r2SCAN+SOC gives the (100) facet of TiSiNbGe₃ (space group C2) (d_slab = 6.4 Å) (remark: doubtful: it includes the strain energy of another functional's geometry) a surface energy of 1.66 J/m².
PBEsol gives F substituting for O in Zr6NO (space group P-31c) (1 in 4) a substitution energy of 1.94 eV.
r2SCAN+rVV10 gives As_S (site 2 of 2) in strontium calcium sulfide (SrCa₅S₆) (space group C2/m) (site fraction 1/24) a calculated widest gap near the Fermi level of 1.643 eV and a calculated gap between filled and empty levels of 0.540 eV.
HSE06 predicts that the (010) surface of Pb2FeBiO6 (space group C2/m) (8.5 Å film) (remark: not the ground state) has a net moment of 0.37 μB per atom.
r²SCAN gives the (110) facet of ScHfRhCo intermetallic (space group F-43m) (d_slab = 6.7 Å) a calculated band gap of 0.00 eV.
HSE06 gives the (001) facet of Au₂Ag₈In intermetallic (space group C2/m) (d_slab = 12.5 Å) (remark: doubtful: it includes the strain energy of another functional's geometry) a surface energy of 1.01 J/m².
r2SCAN+D3(BJ)-ATM predicts that As_Se (site 5 of 5) in Zr₂Sn₃S₅Se₅ (space group P3m1) (site fraction 1/15) (remark: doubtful: it includes the strain energy of another functional's geometry) has a substitution energy of 2.44 eV.
LDA predicts that a neutral H interstitial in Zr7In (space group Fm-3m) (32-atom cell, In-rich) (remark: doubtful: it includes the strain energy of another functional's geometry) has a defect formation energy of -1.09 eV.
r²SCAN predicts that CaCu₉Cd₂ intermetallic (space group P4/mbm) has a density of states within about 0.4 eV of the Fermi level of 0.338 states/eV per atom.
HSE06 predicts that the (100) facet of SrAg₂Al₂ intermetallic (space group I4/mmm) (d_slab = 4.3 Å) has a work function of 3.28 eV.
optB88-vdW predicts that neutral V_In (4-fold site) in magnesium tin indium selenide (MgSnIn₄Se₈) (space group R3m) (28-atom cell, chemical potentials of the pure elements) (remark: doubtful: it includes the strain energy of another functional's geometry) has a defect formation energy of 0.27 eV.
r²SCAN gives the (100) facet of CoPTe (space group Pca2₁) (d_slab = 11.6 Å) an ionization potential of 4.86 eV.
HSE12 predicts that the (100) surface of CsCaMnCl6 (space group C2) (13.8 Å film) (remark: doubtful: it includes the strain energy of another functional's geometry) has a surface energy of 0.14 J/m².
vdW-DF3-opt2 predicts that L12 AuCu₃ (space group Pm-3m) has a density of states within about 0.2 eV of the Fermi level of 0.266 states/eV per atom and a mean Fermi velocity of 8.619 10⁵ m/s.
r2SCAN+SOC gives the (110) surface of HfPdCu (space group I4mm) (14.3 Å film) (remark: doubtful: it includes the strain energy of another functional's geometry) a surface energy of 1.72 J/m².
PET-MAD-S 1.6 (machine-learned potential) predicts that La₆PS₅ (space group C2/m) has a bulk modulus of 85 GPa.
r²SCAN gives silver palladium cobalt fluoride (Ag₂PdCoF₆) (space group P-1) (remark: doubtful) a hole mass (harmonic mean over directions) of 5.245 m_e.
SevenNet-0 (machine-learned potential) predicts that Nb₅Pt₄Cu intermetallic (space group P4/mmm) (remark: doubtful: it relaxed to a cell whose proportions differ from the given one's by over 8%; without LO-TO splitting) has a top optical phonon of 172 cm⁻¹.
SCAN+rVV10 predicts that iron tin germanide (Fe₁₃SnGe₂) (space group P4/mmm) (remark: doubtful: it includes the strain energy of another functional's geometry) has an energy of mixing from Fe13Ge3 and Fe13Sn3 in the Pm-3m structure of 9.068 meV/atom.
PBEsol gives La2Mn5B4 (space group Fmmm) an energy of formation of -0.25 eV per atom.
HSE06 gives Ge₄SeTe₃ (space group Pm) (remark: doubtful) a calculated band gap of 0.52 eV.
r2SCAN-L gives a neutral Al-on-Ga antisite in CoGa4Al (space group I4/mcm) (24-atom cell, from the pure elements) (remark: doubtful: it includes the strain energy of another functional's geometry) a defect formation energy of -0.19 eV.
r²SCAN gives the (100) facet of SrAu₂ZnGa intermetallic (space group I-4m2) (d_slab = 10.7 Å) a surface energy of 0.93 J/m².
optPBE-vdW predicts that Co_Pt (site 2 of 4) in titanium platinum nickel silicide (TiPt₄Ni₃Si₈) (space group Pm) (site fraction 1/8) has a density of states within about 0.4 eV of the Fermi level of 0.420 states/eV per atom.